Compound & Space group & Theory & CIELAB lightness L* & CIELAB a* & Yellowness (b*) & C*_ab \\
\hline
ScZnAl₂ & Ama2, orthorhombic & r²SCAN & 81 & 1 & 3 & 3 \\